Simulation summary

Q: What does rev-vdW-DF2 give for BOC(CF3)(CHC(CF3)(O)) on Ir(100)?
A: The C–F bond length in the adsorbate is 1.35 angstrom.